With PBEsol, we obtain for a (110) film of MgCo3Al2 (about 8 Å thick, with In for the outermost Al) a net spin moment of 0.3 Bohr magnetons per atom.
With PET-OMAD-S+D3(BJ) (machine-learned potential), we obtain for hafnium selenide (HfSe2) (space group R-3m, #166) a formation energy of -1.3 eV per atom.